Computed values

CuGaOS [P21/c] by PBEsol (remark: doubtful: the gap is so narrow that the bands may be crossed or inverted) → calculated band-gap energy 0.0 eV
ScBi3Ru2O9 [C2/m], external pressure of 5 GPa by PBEsol → net spin moment 0.1 μ_B/atom
HfSn2PtS8 [P3m1] by evGW0@PBEsol → calculated band-gap energy 1.5 eV
CrFe5Pd [R3m] by SevenNet-l3i5 (machine-learned potential) → arithmetic mean of the Voigt and Reuss shear moduli 51.07 GPa, VRH Young's modulus 141.6 GPa, c11 249.1 GPa, c12 146.3 GPa, c13 178.9 GPa, c33 454.4 GPa
TaFeAs [P-62m] by PBEsol → crystallographic density Dx 12.66 g/cc, average nearest-neighbour interatomic distance 2.436 angstrom, unit-cell edge length a 6.174 angstrom, c-axis lattice parameter 3.714 angstrom, average Ta-site bond length (15 nearest neighbors) 2.875 angstrom
RbMgAgTe2 [I-4m2] by PBEsol → unit-cell edge length a 4.479 angstrom, c-axis lattice parameter 15.31 angstrom, crystallographic density Dx 5.115 g/cc, average nearest-neighbour interatomic distance 3.027 angstrom
ZrTeSe4 [C2/m], under biaxial strain of +1.5% in the (100) plane by HSE06+D3 → calculated band-gap energy 1.0 eV
Cu2SO3 [P21/c] by SevenNet-0 (machine-learned potential) → volume 12 Å3/atom
ordered RuAs1.5P0.5 [Pm], under biaxial strain of +1.2% in the (001) plane by r2SCAN → calculated Eg^dir 0.914 eV
Zr12In2BiSb [Fm-3] by r2SCAN → volume 23 Å3/atom
IrCo2Ni8 [C2/m], -2% [010] uniaxial strain by PET-OMat-S (machine-learned potential) → volume 11 Å3/atom
ordered NiTe0.5Se1.5 [C2/m] by PBEsol+DMFT → highest long-lived on-site d-electron moment in the paramagnetic (PM) phase 0.096 μ_B, maximum instantaneous local moment of a d shell 1.066 μ_B, ratio of the quasiparticle effective mass to the band mass 1.164
TiMo2TaSe8 [P-6m2] by GFN1-xTB (tight binding) (remark: doubtful: it relaxed to a cell whose proportions differ from the given one's by over 8%) → DOS near EF (about ±0.4 eV) 0.549 states/eV per atom
MgHf4TiNi6 [Imm2], under biaxial strain of +0.5% in the (001) plane by r2SCAN → volume 15 Å3/atom
Sc3CuO [Cmcm], external pressure of 6 GPa by r2SCAN → calculated band-gap energy 0.0 eV
TaRuCoAl [Pmmm] by RPA@PBEsol (remark: doubtful: it includes the strain energy of another functional's geometry) → E_form -0.4 eV/atom